Computed values

HSEsol predicts that MgZn3Cl8 (P1) (remark: doubtful: it includes the strain energy of another functional's geometry) has a mixing energy relative to ZnCl2 and MgCl2 in the Pna21 structure of 0.387 meV per atom.